InBN2 (P3m1) by PET-OMat-S (machine-learned potential) → formation energy 0.14 eV per atom
Sc6YN7 (Immm) by LDA (remark: doubtful: it includes the strain energy of another functional's geometry) → formation energy -2.24 eV per atom
hexagonal Fe3TlTe3 (P6_3/m) by PW91 (remark: doubtful: it includes the strain energy of another functional's geometry) → formation energy -0.13 eV per atom
rhombohedral Bi2FeScO6 (R3) by r²SCAN (remark: doubtful: it includes the strain energy of another functional's geometry) → formation energy -2.03 eV per atom
cubic Sc3SnGe (Pm-3m) by PBE → formation energy -0.42 eV per atom
TaTi5C4Si2 (P-3m1) by LDA → formation energy -0.91 eV per atom
Zr2TiN3 (P21/m) by PET-MAD-S 1.6 (machine-learned potential) → formation energy -1.94 eV per atom
orthorhombic Sr2ZnBi2 (Ibam) by PBE+D3(BJ) → formation energy -0.69 eV per atom
tetragonal YLuN2 (P4/mmm) by PET-MAD-S 1.6 (machine-learned potential) → formation energy -2.05 eV per atom
Ta5C3 (P63/mcm) by PET-OMat-S (machine-learned potential) → formation energy 0.09 eV per atom
PrBiTe2Cl2 (P4mm) by MACE-MPA-0+D3(BJ) (machine-learned potential) → formation energy -1.35 eV per atom
InB4P5 (Cm) by PBE+D3(BJ) → formation energy -0.20 eV per atom
rhombohedral In2AlGaS6 (R3) by PBEsol → formation energy -0.68 eV per atom
monoclinic ordered BiI0.5Br0.5 (Cm) by PBE+D3 → formation energy -0.70 eV per atom
orthorhombic Mg2SnTe3 (Immm) by PBE+D3(BJ) → formation energy -0.62 eV per atom
trigonal ordered GaSe0.875S0.125 (P3m1) by PBE+D3(BJ) → formation energy -0.57 eV per atom
tetragonal HgSWO6 (P-42_1m) by rev-vdW-DF2 → formation energy -1.33 eV per atom
trigonal CdMgSSe (P3m1) by PBEsol → formation energy -0.96 eV per atom
orthorhombic Cu6PbGa (Pmm2) by SevenNet-l3i5 (machine-learned potential) → formation energy 0.06 eV per atom
hexagonal MgS (magnesium sulfide) (P6_3mc) by PBE → formation energy -1.44 eV per atom [experimental value: MgS (Fm-3m): formation enthalpy = -1.793 eV/atom (298.15 K)]
rhombohedral AgInGe2O6 (R-3) by SCAN (remark: doubtful: it includes the strain energy of another functional's geometry) → formation energy -1.46 eV per atom
monoclinic AgMnCu2F7 (C2/m) by PBE+U → formation energy -2.02 eV per atom
cubic ZnHfF6 (Fm-3m) by LDA (remark: doubtful: it includes the strain energy of another functional's geometry) → formation energy -3.46 eV per atom
BiSb3SeTe5 (Cm) by LDA → formation energy -0.09 eV per atom
rhombohedral SrNb2V2O11 (R-3m) by PBE+U → formation energy -2.85 eV per atom
tetragonal SrIn2Si2 (P4mm) by PBEsol → formation energy 0.00 eV per atom
Zr3Sn3N8 (R3) by LDA (remark: doubtful: it includes the strain energy of another functional's geometry) → formation energy -0.96 eV per atom
rhombohedral VCr3O6 (R3) by PBE+U → formation energy -2.40 eV per atom
orthorhombic PbCd2S3 (Cmmm) by PET-OMat-S (machine-learned potential) → formation energy -0.30 eV per atom
trigonal Ta2Nb3MoC6 (P3m1) by PET-OMAD-S (machine-learned potential) → formation energy -0.53 eV per atom
Na6SbBi (P-6m2) by PBEsol → formation energy -0.40 eV per atom
LuTiGe (P4/nmm) by revPBE (remark: doubtful: it includes the strain energy of another functional's geometry) → formation energy -0.64 eV per atom